Relaxed structures from a DFT study of Ag on Zn's site next to a vacancy of Zn in ZnO (P63mc)

They can include metastable forms, forms that only their symmetry keeps from distorting, and reference structures, such as a clean host or a free molecule. Many lattices were held, and may come from another functional. Learned potentials proposed many of the starting structures, and made any amorphous part.

A supercell with the defect (1 Ag, 70 O and 68 Zn atoms, charge +1, net moment 4 μB), relaxed in HSE06:
139
Lattice="0 11.2078 -5.2115 8.0885 -8.4059 -5.2115 -8.0885 -8.4059 -5.2115" pbc="T T T"
O -0.181 -3.578 -13.721
O 0.002 -9.365 -13.642
Ag 1.53 -4.798 -13.253
Zn -0.022 -7.512 -13.008
Zn -1.668 -4.635 -13.033
Zn -3.248 -1.857 -13.044
Zn -0.04 -1.782 -13.026
Zn 3.219 -1.827 -13.02
O -0.028 -13.018 -11.074
O -1.614 -4.67 -11.061
O 1.627 -4.7 -11.092
O -3.23 -1.873 -11.056
O 3.235 -1.872 -11.053
O -4.64 0.798 -11.131
O 1.622 0.928 -11.051
O -1.627 -10.253 -11.045
O 1.621 -10.271 -11.028
O -3.239 -7.456 -11.05
O -0.008 -7.48 -11.036
O 3.277 -7.503 -11.012
O 0.002 -1.857 -11.049
O -1.622 0.939 -11.041
O 4.864 0.93 -11.044
Zn -0.032 -14.905 -10.476
Zn -0.006 -3.726 -10.458
Zn 1.607 -12.154 -10.429
Zn -1.637 -12.121 -10.418
Zn -0.003 -9.348 -10.409
Zn 1.637 -6.591 -10.446
Zn -1.617 -6.535 -10.42
Zn -3.234 -3.752 -10.426
Zn 3.246 -3.738 -10.442
Zn -4.857 -1.045 -10.372
Zn -1.616 -0.933 -10.417
Zn 1.619 -0.932 -10.416
Zn 4.848 -0.937 -10.414
Zn -3.171 1.931 -10.379
Zn 0.014 1.873 -10.433
Zn 3.231 1.874 -10.434
Zn 6.404 1.945 -10.382
O 1.623 -6.536 -8.471
O -3.229 -3.763 -8.452
O -6.471 -3.738 -8.45
O 0.014 -3.743 -8.481
O 3.23 -3.732 -8.471
O 6.462 -3.731 -8.456
O 0.01 1.868 -8.456
O 3.246 1.87 -8.458
O -4.787 4.691 -8.456
O -1.621 4.668 -8.45
O 1.603 4.672 -8.452
O 4.804 4.685 -8.454
O -1.666 -12.082 -8.442
O 1.612 -12.133 -8.445
O -3.254 -9.312 -8.445
O -0.001 -9.333 -8.432
O 3.243 -9.346 -8.423
O -4.872 -6.543 -8.433
O -1.616 -6.539 -8.443
O 4.851 -6.529 -8.437
O -4.824 -1.006 -8.429
O -1.608 -0.948 -8.441
O 1.625 -0.934 -8.442
O 4.857 -0.926 -8.442
O -6.39 1.624 -8.352
O -3.206 1.851 -8.429
O 6.49 1.883 -8.43
Zn -4.878 -10.249 -7.914
Zn 1.615 -10.265 -7.818
Zn 4.859 -10.276 -7.815
Zn -1.634 -10.232 -7.815
Zn 0.007 -7.462 -7.827
Zn 3.237 -7.47 -7.825
Zn -3.244 -7.446 -7.821
Zn -4.859 -4.677 -7.812
Zn -1.601 -4.674 -7.83
Zn 1.624 -4.677 -7.83
Zn 4.848 -4.663 -7.822
Zn -6.466 -1.891 -7.781
Zn -3.196 -1.917 -7.798
Zn 0.016 -1.881 -7.827
Zn 3.24 -1.869 -7.82
Zn 6.455 -1.881 -7.801
Zn -4.745 0.834 -7.767
Zn -1.575 0.913 -7.808
Zn 1.631 0.938 -7.83
Zn 4.852 0.94 -7.81
Zn -3.193 3.706 -7.797
Zn 0 3.728 -7.823
Zn 3.213 3.73 -7.82
Zn -1.617 6.534 -7.825
Zn 1.612 6.53 -7.832
O 6.431 -7.457 -5.855
O 1.616 -4.672 -5.853
O 1.622 0.948 -5.855
O -0.219 9.208 -5.924
O -3.235 -7.458 -5.832
O -0.004 -7.471 -5.847
O 3.224 -7.472 -5.848
O -6.513 -7.395 -5.801
O -4.846 -4.659 -5.831
O -1.61 -4.665 -5.849
O 4.839 -4.651 -5.846
O -3.222 -1.882 -5.828
O 0.006 -1.87 -5.843
O 3.235 -1.859 -5.838
O -1.603 0.933 -5.837
O -3.233 3.728 -5.839
O -0.007 3.735 -5.846
O 3.236 3.733 -5.842
O -1.619 6.538 -5.842
O 1.618 6.523 -5.845
Zn -4.894 -6.555 -5.274
Zn -1.609 -6.524 -5.223
Zn 1.613 -6.539 -5.22
Zn 4.825 -6.512 -5.221
Zn -3.229 -3.748 -5.209
Zn 0.005 -3.739 -5.229
Zn 3.224 -3.729 -5.225
Zn -4.84 -0.965 -5.185
Zn -1.615 -0.933 -5.224
Zn 1.617 -0.91 -5.246
Zn 4.851 -0.914 -5.219
Zn -3.213 1.862 -5.193
Zn 0.013 1.868 -5.202
Zn 3.229 1.869 -5.194
Zn 1.616 4.638 -5.21
Zn -1.619 4.66 -5.211
Zn 0.011 7.369 -5.162
O -3.238 -3.746 -3.225
O -0.003 -3.735 -3.24
O 3.214 -3.722 -3.238
O -1.621 -0.933 -3.239
O 1.608 -0.915 -3.249
O -0.003 1.867 -3.233
Zn 0.012 -1.854 -2.707
Zn -1.62 0.942 -2.618
Zn -0.006 3.736 -2.616
Zn 1.601 0.935 -2.514
